Th2NSbO (I-4m2), (100) face, 10.0 Å slab | GGA-PBEsol | mean distance to the nearest neighbour 2.463 Å | distance between the film's outermost nuclei 8.005 Å | shortest distance between two atoms 2.181 Å
ScAg2Zn (P4mm), (110) face, 11.7 Å slab | r²SCAN | mean distance to the nearest neighbour 2.759 Å | distance between the film's outermost nuclei 9.574 Å | shortest distance between two atoms 2.636 Å